Relaxed structures from a DFT study of interstitial Zn at the As core of the perfect 60° dislocation in GaAs (F-43m)

They can include metastable forms and reference structures, such as a clean host or a free molecule. Learned potentials proposed many of the starting structures, and made any amorphous part.

The host after the guest has left (288 As and 288 Ga atoms), relaxed in r2SCAN:
576
Lattice="18.9511 -19.7375 -0.8986 22.6495 19.7375 0.508 0 0 16.0337" pbc="T T T"
As 24.829 -0.435 -0.209
As 23.018 -3.714 0.038
Ga 18.341 -2.883 0.036
Ga 25.323 -2.872 0.034
As 16.099 -3.747 0.129
As 20.685 -16.872 0.167
Ga 23.079 -16.063 0.15
As 23.215 -13.587 0.213
As 25.617 -10.288 0.24
Ga 20.932 -9.458 0.229
As 20.875 -6.997 0.182
As 27.957 -6.917 0.223
Ga 16.265 -6.188 0.248
Ga 23.183 -6.179 0.161
As 30.333 -3.432 0.197
Ga 16.129 -16.023 0.252
As 16.279 -13.569 0.323
Ga 25.577 -12.783 0.253
Ga 18.586 -12.737 0.259
As 18.625 -10.281 0.274
Ga 27.957 -9.435 0.29
Ga 30.298 -5.987 0.283
Ga 14.066 -9.462 0.394
As 14.002 -7.039 0.408
As 11.781 -10.268 0.513
Ga 11.662 -3.045 0.489
Ga 32.868 -2.732 0.491
As 11.202 -0.675 0.532
Ga 9.463 -6.345 0.633
As 40.469 -0.438 0.614
As 7.155 -7.043 0.71
As 33.498 -0.312 0.73
Ga 35.905 0.459 0.679
As 9.454 -3.958 0.761
Ga 5.177 -2.874 0.838
As 36.465 2.882 0.828
As 5.777 -0.461 0.994
Ga 1.275 0.425 0.957
Ga 32.145 3.975 1.001
Ga 34.446 7.062 0.957
Ga 8.198 0.37 1.105
As 29.909 3.113 1.137
As 32.137 6.363 1.054
As 8.873 2.768 1.177
Ga 27.568 7.076 1.235
As 27.525 9.495 1.248
Ga 29.814 10.286 1.154
Ga 11.402 3.47 1.311
As 11.336 6.017 1.278
Ga 13.67 6.933 1.346
As 13.664 9.454 1.289
Ga 22.976 10.28 1.344
Ga 25.329 13.583 1.321
Ga 25.453 3.742 1.416
As 18.418 6.155 1.422
As 25.32 6.187 1.352
Ga 20.721 6.984 1.409
As 20.673 9.445 1.376
Ga 16.007 10.278 1.355
As 23.025 12.736 1.367
As 16.061 12.766 1.355
Ga 18.42 13.562 1.39
As 18.616 16.027 1.444
As 25.502 16.036 1.391
Ga 20.991 16.868 1.441
As 16.274 2.838 1.5
As 23.22 2.858 1.516
Ga 18.572 3.689 1.514
As 14.465 -0.531 1.641
Ga 16.696 0.39 1.729
As 21.378 -0.444 1.787
As 28.278 -0.357 1.782
Ga 23.63 0.42 1.755
Ga 21.798 -2.887 2.015
As 19.521 -3.72 2.061
As 26.605 -3.659 2.081
Ga 14.933 -2.925 2.124
Ga 28.948 -2.77 2.132
Ga 30.271 0.909 2.066
As 17.217 -16.88 2.232
Ga 19.561 -16.03 2.184
As 19.723 -13.57 2.247
Ga 22.057 -12.753 2.222
As 22.101 -10.283 2.23
Ga 24.431 -9.468 2.237
As 24.392 -6.989 2.179
Ga 19.699 -6.175 2.181
Ga 26.716 -6.139 2.204
Ga 15.184 -12.714 2.343
As 29.122 -10.317 2.312
Ga 17.484 -9.454 2.286
As 17.416 -7.008 2.253
As 31.473 -6.885 2.316
As 15.195 -10.278 2.385
Ga 12.87 -6.265 2.447
Ga 10.636 -9.501 2.543
Ga 33.848 -6.118 2.454
As 12.753 -3.857 2.473
As 34.006 -3.632 2.498
Ga 36.44 -2.855 2.55
As 10.603 -7.101 2.613
Ga 39.364 0.425 2.621
Ga 6.07 -6.208 2.74
As 36.975 -0.425 2.656
As 6.153 -3.777 2.833
Ga 8.454 -3.078 2.82
Ga 32.573 0.738 2.779
Ga 35.468 3.807 2.853
As 35.541 6.231 2.941
As 2.28 -0.423 2.988
Ga 4.664 0.428 2.982
As 33.18 3.091 2.972
As 5.227 2.853 3.077
Ga 31.001 7.121 3.08
As 30.965 9.522 3.137
As 9.043 -0.714 3.155
Ga 7.671 3.622 3.163
Ga 28.768 3.905 3.16
As 7.773 6.11 3.178
As 28.725 6.312 3.221
Ga 10.151 6.892 3.26
As 24.114 9.455 3.341
Ga 12.49 10.321 3.272
Ga 26.395 10.304 3.268
As 26.421 12.74 3.312
As 12.682 2.703 3.36
As 26.606 2.913 3.425
As 14.888 6.123 3.376
As 21.89 6.159 3.418
Ga 17.214 6.967 3.411
Ga 24.167 7.006 3.36
As 17.181 9.445 3.367
Ga 19.509 10.265 3.379
As 19.565 12.731 3.39
Ga 21.894 13.564 3.379
As 22.087 16.022 3.434
Ga 24.425 16.883 3.406
Ga 13.143 0.228 3.528
As 19.777 2.855 3.543
Ga 15.001 3.636 3.458
Ga 22.048 3.702 3.504
Ga 20.167 0.408 3.749
Ga 27.05 0.498 3.735
As 17.907 -0.447 3.776
As 24.833 -0.436 3.799
As 23.02 -3.716 4.046
Ga 18.334 -2.883 4.047
Ga 25.323 -2.873 4.042
As 16.092 -3.746 4.148
As 20.651 -16.867 4.188
Ga 23.034 -16.031 4.184
As 23.199 -13.566 4.235
Ga 20.935 -9.465 4.236
As 20.877 -7.002 4.19
As 27.957 -6.925 4.231
Ga 23.184 -6.182 4.169
As 30.334 -3.436 4.204
Ga 16.137 -16.03 4.254
As 16.283 -13.575 4.327
Ga 25.566 -12.782 4.28
Ga 18.591 -12.743 4.264
As 18.627 -10.286 4.281
As 25.613 -10.288 4.257
Ga 27.956 -9.447 4.299
Ga 16.262 -6.186 4.261
Ga 30.297 -5.993 4.29
Ga 14.067 -9.466 4.412
As 14.004 -7.045 4.439
As 11.778 -10.262 4.532
Ga 11.63 -3.006 4.491
Ga 32.869 -2.735 4.496
As 11.115 -0.632 4.49
As 40.397 -0.437 4.626
As 7.156 -7.051 4.721
Ga 9.464 -6.352 4.651
As 33.507 -0.315 4.732
Ga 35.916 0.455 4.674
As 9.45 -3.97 4.793
As 36.472 2.878 4.831
Ga 5.146 -2.87 4.858
As 5.675 -0.452 5.004
Ga 1.158 0.442 4.977
Ga 32.147 3.973 5.008
Ga 34.446 7.066 4.97
Ga 8.099 0.323 5.146
As 29.912 3.11 5.145
As 32.138 6.361 5.059
As 8.829 2.73 5.174
Ga 27.568 7.073 5.242
Ga 29.814 10.28 5.163
Ga 11.365 3.446 5.32
As 11.322 5.998 5.286
As 13.657 9.443 5.296
As 27.523 9.492 5.255
Ga 25.319 13.579 5.33
Ga 25.453 3.741 5.423
As 18.41 6.15 5.428
As 25.32 6.185 5.359
Ga 13.657 6.921 5.355
Ga 20.715 6.98 5.416
As 20.667 9.441 5.383
Ga 16 10.271 5.362
Ga 22.971 10.277 5.352
As 23.016 12.733 5.374
As 16.054 12.76 5.361
Ga 18.412 13.557 5.395
As 18.601 16.023 5.447
As 25.48 16.03 5.4
Ga 20.972 16.862 5.441
As 16.26 2.833 5.505
As 23.221 2.857 5.522
Ga 18.562 3.684 5.52
As 14.432 -0.531 5.657
Ga 16.671 0.384 5.73
As 21.376 -0.445 5.788
As 28.281 -0.357 5.791
Ga 23.629 0.418 5.759
Ga 21.798 -2.888 6.021
As 19.522 -3.721 6.067
As 26.606 -3.659 6.088
Ga 14.912 -2.92 6.137
Ga 28.949 -2.77 6.139
Ga 30.278 0.905 6.07
As 17.206 -16.881 6.248
Ga 19.547 -16.025 6.206
Ga 22.051 -12.746 6.246
As 22.099 -10.279 6.246
As 24.392 -6.987 6.189
Ga 19.7 -6.177 6.188
Ga 26.716 -6.14 6.21
As 19.717 -13.567 6.263
As 29.119 -10.33 6.322
Ga 17.486 -9.456 6.294
Ga 24.429 -9.465 6.25
As 17.418 -7.008 6.262
As 31.47 -6.89 6.324
Ga 15.189 -12.723 6.351
As 15.201 -10.288 6.395
Ga 12.852 -6.233 6.459
Ga 33.845 -6.122 6.461
As 12.717 -3.818 6.49
As 34.001 -3.636 6.507
Ga 10.632 -9.486 6.563
As 10.59 -7.081 6.647
Ga 36.433 -2.859 6.559
Ga 39.326 0.428 6.643
Ga 6.057 -6.219 6.743
As 36.951 -0.427 6.672
As 6.128 -3.793 6.838
Ga 8.422 -3.077 6.838
Ga 32.582 0.736 6.783
Ga 4.527 0.438 6.937
Ga 35.473 3.8 6.858
As 35.545 6.223 6.947
As 2.179 -0.423 6.98
As 33.182 3.091 6.98
As 5.196 2.84 7.084
Ga 31.004 7.113 7.086
As 30.969 9.513 7.14
As 8.928 -0.711 7.239
Ga 7.661 3.575 7.181
Ga 28.768 3.902 7.168
As 7.768 6.079 7.194
As 28.726 6.308 7.227
Ga 10.144 6.872 7.272
As 24.11 9.449 7.348
Ga 12.486 10.314 7.28
Ga 26.39 10.296 7.275
As 26.41 12.729 7.318
As 12.677 2.697 7.365
As 26.606 2.911 7.432
As 14.884 6.121 7.383
As 21.889 6.156 7.423
Ga 17.211 6.965 7.418
Ga 24.165 7.002 7.366
As 17.176 9.442 7.375
Ga 19.503 10.261 7.386
As 19.554 12.726 7.396
Ga 21.88 13.556 7.384
As 22.057 16.014 7.438
Ga 24.384 16.876 7.405
As 19.779 2.855 7.545
Ga 14.996 3.634 7.467
Ga 22.049 3.701 7.509
Ga 13.112 0.219 7.56
Ga 20.17 0.408 7.749
Ga 27.05 0.497 7.742
As 17.912 -0.446 7.769
As 24.831 -0.436 7.806
Ga 18.333 -2.881 8.049
Ga 25.324 -2.873 8.049
As 23.019 -3.714 8.054
As 20.649 -16.871 8.204
Ga 23.043 -16.048 8.207
Ga 20.932 -9.459 8.248
As 20.876 -6.997 8.2
As 27.957 -6.922 8.237
Ga 23.183 -6.178 8.177
As 16.09 -3.739 8.151
As 30.334 -3.434 8.213
Ga 16.132 -16.032 8.271
As 16.282 -13.578 8.34
As 23.201 -13.577 8.25
Ga 25.568 -12.79 8.288
Ga 18.587 -12.742 8.278
As 18.626 -10.285 8.292
As 25.614 -10.292 8.265
Ga 27.955 -9.442 8.302
Ga 16.261 -6.181 8.267
Ga 30.297 -5.991 8.297
Ga 14.068 -9.465 8.414
As 14.004 -7.042 8.433
As 11.783 -10.273 8.533
Ga 11.59 -2.963 8.522
Ga 32.87 -2.734 8.507
As 11.036 -0.585 8.51
As 40.373 -0.439 8.641
As 7.155 -7.072 8.714
Ga 9.443 -6.303 8.685
As 33.503 -0.313 8.747
Ga 35.913 0.454 8.697
Ga 5.084 -2.904 8.849
As 36.467 2.877 8.844
As 9.397 -3.905 8.853
As 5.478 -0.471 8.932
Ga 1.123 0.445 8.994
Ga 32.147 3.973 9.017
Ga 34.448 7.057 8.974
As 32.138 6.362 9.07
Ga 7.843 0.256 9.246
As 8.82 2.636 9.186
As 29.911 3.111 9.154
Ga 27.567 7.068 9.248
Ga 29.819 10.264 9.163
Ga 11.375 3.416 9.339
As 11.324 5.981 9.3
As 13.657 9.442 9.305
As 27.523 9.485 9.261
Ga 25.299 13.561 9.333
Ga 25.452 3.738 9.43
As 18.416 6.154 9.433
As 25.319 6.181 9.366
Ga 13.66 6.918 9.365
Ga 20.718 6.979 9.422
As 20.664 9.439 9.389
Ga 16 10.27 9.371
Ga 22.965 10.269 9.358
As 23 12.723 9.38
As 16.052 12.759 9.37
Ga 18.409 13.555 9.404
As 25.433 16.009 9.396
As 16.279 2.838 9.504
As 23.218 2.856 9.529
Ga 18.573 3.688 9.523
As 18.593 16.021 9.458
Ga 20.959 16.859 9.453
As 14.454 -0.499 9.685
Ga 16.693 0.386 9.727
As 21.373 -0.444 9.794
As 28.278 -0.357 9.8
Ga 23.627 0.418 9.766
Ga 21.797 -2.886 10.028
As 19.52 -3.717 10.073
As 26.606 -3.658 10.097
Ga 14.917 -2.898 10.137
Ga 28.949 -2.77 10.148
Ga 30.273 0.907 10.084
Ga 19.547 -16.029 10.221
As 24.392 -6.985 10.196
Ga 19.699 -6.172 10.197
Ga 26.716 -6.139 10.218
As 17.207 -16.882 10.263
As 19.718 -13.569 10.274
Ga 22.05 -12.745 10.254
As 22.099 -10.278 10.254
As 29.123 -10.312 10.325
Ga 17.485 -9.454 10.302
Ga 24.429 -9.463 10.255
As 17.418 -7.007 10.266
As 31.473 -6.881 10.332
Ga 15.186 -12.72 10.359
As 15.199 -10.284 10.401
Ga 12.862 -6.235 10.453
Ga 33.85 -6.116 10.471
As 12.733 -3.822 10.477
As 34.006 -3.631 10.519
Ga 10.634 -9.501 10.558
As 10.605 -7.1 10.63
Ga 36.439 -2.856 10.576
As 36.964 -0.425 10.692
Ga 39.346 0.425 10.677
As 6.063 -3.892 10.807
Ga 32.576 0.737 10.796
Ga 8.298 -3.035 10.906
Ga 4.467 0.411 10.936
Ga 35.47 3.801 10.87
As 2.138 -0.43 10.999
As 33.18 3.091 10.991
As 35.543 6.224 10.956
As 5.224 2.806 11.101
Ga 31.001 7.119 11.098
Ga 7.716 3.576 11.159
Ga 28.767 3.905 11.176
As 7.781 6.082 11.202
As 28.724 6.311 11.237
As 30.965 9.52 11.155
Ga 28.688 13.442 11.24
Ga 10.157 6.899 11.27
Ga 12.493 10.327 11.286
Ga 26.379 10.272 11.28
As 26.386 12.697 11.319
As 12.734 2.746 11.403
As 26.605 2.913 11.441
As 14.907 6.144 11.391
As 21.884 6.152 11.432
Ga 17.228 6.978 11.423
Ga 24.161 6.992 11.375
As 24.099 9.436 11.355
As 17.184 9.453 11.383
Ga 19.509 10.265 11.394
As 19.556 12.73 11.407
Ga 21.88 13.555 11.394
Ga 24.373 16.866 11.414
Ga 15.042 3.661 11.467
Ga 22.047 3.698 11.519
As 22.049 16.013 11.45
As 7.916 -0.641 11.599
As 19.777 2.855 11.556
As 11.125 -0.712 11.732
Ga 13.273 0.303 11.667
As 17.917 -0.443 11.782
As 24.829 -0.435 11.814
Ga 20.173 0.409 11.76
Ga 27.047 0.498 11.751
As 16.097 -3.743 12.146
As 23.018 -3.713 12.062
Ga 18.338 -2.878 12.06
Ga 25.322 -2.872 12.057
As 20.66 -16.868 12.216
Ga 23.052 -16.048 12.192
As 20.876 -6.996 12.207
As 27.958 -6.92 12.247
Ga 23.183 -6.177 12.185
As 30.334 -3.432 12.222
Ga 16.13 -16.029 12.282
As 16.28 -13.574 12.348
As 23.205 -13.577 12.253
Ga 25.57 -12.781 12.288
Ga 18.586 -12.739 12.285
As 18.626 -10.283 12.299
As 25.615 -10.286 12.269
Ga 20.932 -9.458 12.256
Ga 27.957 -9.439 12.312
Ga 16.264 -6.184 12.272
Ga 30.298 -5.989 12.307
Ga 14.067 -9.464 12.42
As 14.005 -7.041 12.435
As 11.782 -10.271 12.539
Ga 11.614 -2.94 12.501
Ga 32.871 -2.733 12.518
As 7.153 -7.049 12.734
Ga 9.458 -6.336 12.651
As 40.415 -0.435 12.677
Ga 35.912 0.455 12.708
As 9.451 -3.943 12.779
Ga 5.051 -3.006 12.812
As 5.647 -0.639 12.756
As 33.503 -0.312 12.757
As 36.467 2.878 12.854
Ga 32.144 3.975 13.027
Ga 34.446 7.059 12.983
Ga 1.184 0.438 13.053
Ga 9.544 0.453 13.104
As 32.136 6.363 13.079
As 9.071 2.859 13.174
As 29.908 3.113 13.163
Ga 29.816 10.282 13.183
Ga 11.483 3.619 13.34
As 11.387 6.112 13.305
Ga 27.567 7.073 13.26
As 13.682 9.487 13.314
As 27.523 9.492 13.272
Ga 25.295 13.532 13.342
Ga 25.452 3.741 13.44
As 18.416 6.156 13.445
As 25.32 6.185 13.377
Ga 13.711 6.984 13.373
Ga 20.718 6.979 13.433
As 20.663 9.437 13.4
Ga 16.021 10.296 13.381
Ga 22.964 10.261 13.369
As 22.996 12.712 13.39
As 16.066 12.779 13.381
Ga 18.422 13.567 13.418
As 25.407 15.971 13.404
As 16.283 2.844 13.522
As 23.219 2.858 13.54
Ga 18.578 3.692 13.538
As 18.609 16.03 13.475
Ga 20.98 16.866 13.477
As 14.508 -0.516 13.704
As 21.374 -0.443 13.807
As 28.277 -0.356 13.808
Ga 16.732 0.4 13.759
Ga 23.628 0.419 13.777
Ga 21.799 -2.885 14.038
As 19.523 -3.718 14.082
As 26.604 -3.657 14.105
Ga 14.936 -2.928 14.14
Ga 30.271 0.909 14.09
Ga 19.55 -16.023 14.225
As 24.391 -6.984 14.204
Ga 19.7 -6.173 14.205
Ga 26.716 -6.138 14.227
Ga 28.948 -2.769 14.156
As 17.209 -16.878 14.271
As 19.717 -13.564 14.28
Ga 22.052 -12.746 14.257
As 22.099 -10.278 14.26
As 29.128 -10.299 14.34
Ga 17.484 -9.454 14.309
Ga 24.43 -9.462 14.262
As 17.419 -7.007 14.274
As 31.476 -6.876 14.343
Ga 15.184 -12.717 14.367
As 15.198 -10.282 14.408
Ga 12.859 -6.238 14.453
Ga 33.853 -6.112 14.482
As 12.736 -3.82 14.463
As 34.008 -3.628 14.529
Ga 10.635 -9.496 14.564
As 10.599 -7.094 14.629
Ga 36.442 -2.853 14.586
As 36.964 -0.422 14.702
Ga 39.346 0.427 14.686
Ga 6.077 -6.189 14.761
As 6.155 -3.75 14.824
Ga 8.471 -3.047 14.817
Ga 32.572 0.738 14.804
Ga 4.857 0.399 14.945
Ga 35.468 3.803 14.878
As 2.39 -0.44 14.969
As 33.178 3.092 14.999
As 35.542 6.226 14.965
As 5.303 2.84 15.058
Ga 31.002 7.12 15.107
As 9.186 -0.695 15.194
Ga 7.762 3.601 15.16
Ga 28.766 3.906 15.186
As 7.8 6.101 15.189
As 28.724 6.312 15.247
As 30.966 9.521 15.165
Ga 10.167 6.918 15.288
Ga 12.498 10.334 15.299
Ga 26.399 10.307 15.293
As 26.427 12.744 15.333
As 12.705 2.729 15.382
As 14.901 6.134 15.402
As 21.892 6.161 15.443
Ga 17.224 6.974 15.438
Ga 24.169 7.007 15.385
As 17.186 9.452 15.394
As 24.117 9.456 15.366
Ga 19.512 10.267 15.406
As 19.567 12.734 15.418
Ga 21.895 13.562 15.408
Ga 24.43 16.88 15.435
As 26.604 2.913 15.451
Ga 15.022 3.643 15.487
Ga 22.052 3.705 15.53
As 22.09 16.022 15.465
Ga 13.17 0.246 15.565
As 19.782 2.858 15.568
As 17.928 -0.444 15.808
Ga 20.182 0.411 15.778
Ga 27.047 0.498 15.76
